Simulation summary

crystal	space group	system	functional	remark	result
gallium nitride (GaN)	-	nearest-neighbor Zn<sub>Ga</sub>–F<sub>i</sub> pair, charge 0, atom: F with 1 N at 1.53 Å and 1 Zn at 1.94 Å, part of the defect	r2SCAN	-	net Bader charge on F in the ground state -0.52 e
α-cristobalite SiO<sub>2</sub>(101) at a hydroxyl coverage of 4.9 nm⁻² (one OH per silanol Si)	-	reaction Y-O-H* + ZrCl4 → Y-O-ZrCl3* + HCl (next cycle's ligand exchange; following O-H* + YCp3 → O-Y(C5H5)2* + CpH and then O-Y(C5H5)2* + H2O → O-Y(C5H5)(OH)* + CpH and then O-Y(C5H5)(OH)* + H2O → O-Y(OH)2* + CpH; the grafted Y is bonded to three O and one OH of the surface), computational cell spanning 1.63 nm^2	r²SCAN+rVV10	a surface group had already gained or lost an atom, unlike in the equation; the starting fragment isn't quite the equation's	energy of the slab's highest occupied state with respect to vacuum after reaction and desorption of any gaseous byproduct -7.70 eV; vacuum-aligned lowest empty level of the slab after reaction and purge of any gaseous product -2.79 eV; μ<sub>after</sub> − μ<sub>before</sub> for the surface in this step (per cell, outward component, without any gaseous product) -0.65 e Å
monoclinic hafnium oxide	P2<sub>1</sub>/c	nearest-neighbor Ba<sub>Hf</sub>–Nb<sub>Hf</sub> pair, charge -2, spin 1/2, about C1 symmetry, nucleus: O with 1 Nb at 2.06 Å and 2 Hf at 2.07 to 2.13 Å, 2.06 Å from the atom with the most spin	r²SCAN on HSE06 geometries	in a test radical the isotropic part was over 25% off the all-electron value	isotropic ¹⁷O hyperfine constant A<sub>iso</sub> -0.90 MHz; anisotropic ¹⁷O hyperfine coupling constant b (A∥ = a + 2b) -3.58 MHz
molybdenum disulfide (MoS<sub>2</sub>)	P6<sub>3</sub>/mmc	2H phase, sheared along [1-100] on (0001), remaining stresses zero	r²SCAN+rVV10	-	volume strain ε<sub>V</sub> under 5.7% applied shear strain 0.6 %; volume strain ε<sub>V</sub> under 6.1% applied shear strain 0.7 %; volume strain ε<sub>V</sub> under 7% applied shear strain 0.8 %
bare Rh(111) substrate	-	ordered monolayer of the amine C4H11N (R-NH2 → RNH2*, R = butyl), packing density 4.6 molecules/nm², 2 per supercell	r²SCAN+rVV10 on rev-vdW-DF2 geometries	this kind of calculation missed its lab check; such changes were mostly too negative	overlayer-induced change in work function ΔW -3.16 eV
amorphous GaZnO_x (Ga/Zn = 2/1)	-	Zn atom (bonded to 3 O; to 4 O without the defect; 2.38 Å from the defect) at an O vacancy (charge 0; the missing O was bonded to 2 Ga and 1 Zn; nearest metals Ga at 1.5 Å, Ga at 1.6 Å, Zn at 2.4 Å, Zn at 3.1 Å and Ga at 3.2 Å)	r2SCAN	such values missed their lab check; a learned potential made the glass	⁶⁷Zn NQCC (C_Q) 56.1 MHz; η (EFG) 0.21
Ar at the coincidence interface of Cu(111) with N-terminated TiN(111)	-	one solute atom per 0.66 nm², matched at 4:3 surface cells, rotated by 30°, TiN strained by -2.4% and -2.4%	r2SCAN	not checked against measurements; an idealized interface, with no sites tried inside the TiN	solute free-surface segregation energy, TiN fracture surface vs bulk Cu substitutional site (negative if favourable) -6.02 eV
gallium antimonide (GaSb)	-	Li<sub>i</sub>, dopant-favourable growth limit, μ_Li − μ_Li(elemental) = -0.85 eV	r²SCAN+rVV10 with HSE06 band edges	an unsure finite-size correction; a lower state may be missing; not checked against measurements	charge-state +1 formation energy (E<sub>F</sub> at the VB maximum) 0.00 eV; ΔH<sub>f</sub> (E<sub>F</sub> = E<sub>VBM</sub> + E<sub>g</sub>/2) 0.44 eV
the reaction Si2H6* → SiH3SiH2* + H* on Si-terminated Mo3Si(110) precovered with 3.0 CO per nm²	-	1.35 nm² cell	r²SCAN+rVV10//rev-vdW-DF2	the same calculation in rev-vdW-DF2 missed its lab check on clean surfaces' barriers; the saddle has no imaginary mode on a rigid slab	transition-state energy referenced to the vapor-phase reactant -1.85 eV; E<sub>TS</sub>(covered) − E<sub>TS</sub>(clean), both relative to the gas phase -0.39 eV
diamond-cubic Ge	Fd-3m	Cd on Ge's site, at the measured lattice, charge -1, spin 1/2, about Cs symmetry, nucleus: Ge with 3 Ge at 2.41 to 2.45 Å and 1 Cd at 2.52 Å, 4.12 Å from the atom with the most spin, mean of 2 alike	DD-PBE0 on HSE06 geometries	probably depends on the cell's size; sensitive to the k-mesh; the isotropic part lacks core polarization	isotropic component of the germanium-73 hyperfine tensor -4.24 MHz; ⁷³Ge anisotropic hf coupling A<sub>aniso</sub> (A∥ = A<sub>iso</sub> + 2A_aniso) -2.01 MHz
silicon (Si)	-	nearest-neighbor Ge<sub>Si</sub>–C<sub>i</sub> pair, net spin moment: 0 μB for charge 0, 1 μB for charge -1	r²SCAN + one-dimensional multiphonon theory with HSE06 coupling	near or past the s-wave limit, so it only shows fast capture; such values missed their lab check badly, and real capture can be far faster	electron-capture cross section of the 0 charge state at 300 K, direct multiphonon process 2.8e-13 cm²
(0001) surface of β-Si<sub>3</sub>N<sub>4</sub> with NH<sub>2</sub> and NH coverages of 6.0 and 6.0 nm⁻²	-	Zr atom (in C6H18N3Zr; bonded to 3 N, and to 2 N of the surface) of the adsorbed product of the step N-Zr(NEtMe)3* + NH3 → N-Zr(NH2)(NEtMe)2* + HNEtMe (earlier: Zr(NEtMe)4 binds at N-H and loses NEtMe as HNEtMe), adsorbed at a surface density of 0.67 × 10¹⁴ per cm²	r²SCAN on r²SCAN+rVV10 geometries	the product may have lower forms	Zr Bader charge (ground state) 2.42 e; Bader charge of Zr with the core hole (hole charge included) 2.34 e; increase in the adsorbate's Bader electron population with the core hole (an overestimate of the charge transfer) 0.36
lone Cu ad-atom on Mo(211)	-	-	PBEsol	the same calculation in r2SCAN+rVV10 missed its lab check on metal adatoms	E<sub>ads</sub> (vs. isolated atom, negative = bound) -4.171 eV
aluminum nitride (AlN)	-	nearest-neighbor Ga<sub>Al</sub>–S<sub>N</sub> pair, charge 0, spin 1/2, about Cs symmetry, nucleus: Al with 4 N at 1.86 to 1.91 Å, 3.31 Å from the atom with the most spin	PBEsol on HSE06 geometries	the isotropic part lacks core polarization	isotropic component of the aluminum-27 hyperfine interaction 45.5 MHz; ²⁷Al dipolar hyperfine coupling b (A<sub>∥</sub> = a<sub>iso</sub> + 2b) 1.34 MHz
baddeleyite (zirconia)	-	Cr<sub>Zr</sub>, charge -1, spin 3/2, about C1 symmetry, nucleus: O with 3 Zr at 2.08 to 2.14 Å, 2.79 Å from the atom with the most spin	r²SCAN on HSE06 geometries	in a test radical the isotropic part was over 25% off the all-electron value	isotropic ¹⁷O hyperfine constant A<sub>iso</sub> -3.40 MHz; anisotropic ¹⁷O hyperfine coupling constant b (A∥ = a + 2b) -1.02 MHz
Ga<sub>2</sub>O<sub>3</sub> with an amorphous structure	-	O atom (bonded to 3 Ga; 2.71 Å from the defect) at interstitial H (charge +1; as a hydroxyl; nearest metals Ga at 2.4 Å, Ga at 2.4 Å, Ga at 2.8 Å, Ga at 3.0 Å and Ga at 3.3 Å)	LAK on r²SCAN geometries	such values missed their lab check; a learned potential made the glass	¹⁷O quadrupole coupling C_Q (eQV_zz/h) 4.77 MHz
heavily scandium-doped GaN (P63mc, 2.78% of the gallium replaced, 1.2×10²¹ dopant atoms/cm³)	-	regularly spaced neutral dopants, constrained to the pristine r2SCAN cell, no SO coupling	HSE06 on r²SCAN geometries	not checked against measurements	root-mean-square matrix element for electron scattering by dopants, multiplied by the cell volume, at wavevector transfer 0.61 Å⁻¹ and 1.21 eV from the band edge 18 eV Å³
α-Al2O3	R-3c	Cl on O's site next to Cl on O's site, charge +1, spin 1/2, about C1 symmetry, nucleus: O with 4 Al at 1.87 to 1.97 Å, 2.61 Å from the atom with the most spin	r²SCAN on HSE06 geometries	this charge is never the stable one	C<sub>Q</sub>(¹⁷O) 2.07 MHz; site spin magnetisation (Voronoi-cell integration) 0.096 electrons
Pt(111) with a quarter monolayer of O adsorbed at fcc hollows in a (2×2) pattern	-	surface Pt atom (bonded to 9 Pt, and to C of the adsorbate; 1.0 Å below the adsorbate-free surface's top heavy atom; one of 2 alike) beside the adsorbed product of the step RuCp2 → Ru(C5H5)* + C5H5*, adsorbed at a surface density of 0.94 × 10¹⁴ per cm²	RPBE ΔSCF on r²SCAN+rVV10 geometries	its lab check passed, but had no case like this; the program warned about the relaxation's electronic state; the product may have lower forms	BE(Pt 4f7/2) relative to the Fermi edge with single-line experimental calibration 71.21 eV; Pt 4f7/2 core-level shift with respect to the substrate line 0.15 eV
Zn adatom at a close-packed Ni(100) step	-	-	transition-state theory on RPBE	the same calculation in r2SCAN+rVV10 missed its lab check on barriers	edge-diffusion jump rate per path along the base of the step at 25 °C 1.3e+08 s⁻¹; edge-diffusion jump rate per path along the base of the step at 100 °C 9.8e+08 s⁻¹; edge-diffusion jump rate per path along the base of the step at 250 °C 1e+10 s⁻¹; edge-diffusion jump rate per path along the base of the step at 400 °C 3.6e+10 s⁻¹
HfSiO4	I41/amd	P on Si's site next to Ti on Hf's site, charge 0, C2v symmetry, atom: the defect's P, with 4 O as neighbours	r2SCAN	-	on-site IFC along the stiffest principal axis (rest of the lattice fixed) 70.5 eV/Å²; on-site force constant along the intermediate principal axis (all other atoms fixed) 67.2 eV/Å²; self-force constant along the softest principal axis with the rest of the lattice frozen 51.1 eV/Å²
single indium adatom at an A-type step, with its square microfacet, on Ir(111)	-	-	RPBE	-	E(step foot) − E(terrace) -0.893 eV
gas-phase proton-transfer reaction TaCl<sub>5</sub> + HBr → TaBrCl<sub>4</sub> + HCl	-	-	PW6B95-D3(BJ)//ωB97X-D3(BJ)	the same calculation in ωB97M-V missed its lab check on transition metals' reaction enthalpies	298 K reaction enthalpy 0.8 kJ/mol
fifth transition state in the aqueous cleavage of the Ta-O bond of TaO(OH)2-OTaO(OH)2 (a cluster model of Ta2O5) by HF2⁻	-	3 further explicit waters, etchant at 1 mol/L, a path on which the metal first binds the new group; at this point: Ta-O breaks	ωB97M-V/SMD//B3LYP-D4	-	WBI of the Ta–O bond to the leaving group 0.03; IAO atomic charge at the Ta centre 1.99 e; partial charge on the leaving oxygen from intrinsic atomic orbital analysis -0.83 e